DFT results

Mg3HgTe4 (Pm, #6)
functional: DFT (r2SCAN)
average Mg-site bond length (4 nearest neighbors): 2.800 Å